Simulation summary

- Cu₃Au (111) in contact with TeO₂ (101) (paratellurite type): r2SCAN+rVV10 spacing 2.21 Å
- Cu(001) on AlF3(01−12) (rhombohedral trifluoride structure): r2SCAN+rVV10 spacing 2.06 Å
- Pt (111) in contact with SiO₂ (0001) (quartz structure): r2SCAN+rVV10 spacing 3.12 Å
- Ni (001) in contact with CeO₂ (111) (fluorite type): r2SCAN+rVV10 spacing 1.51 Å
- Nb (110) in contact with ZrO₂ (101) (tetragonal zirconia structure): r2SCAN+rVV10 spacing 1.38 Å
- Cu (111) in contact with Pb-terminated PbTiO₃ (100) (tetragonal perovskite type): r2SCAN+rVV10 spacing 2.40 Å
- W(110) on In2O3(0001) (corundum structure): r2SCAN+rVV10 spacing 1.92 Å
- In (101) in contact with LaAlO₃ (112̄0) (rhombohedral perovskite type): r2SCAN+rVV10 spacing 2.29 Å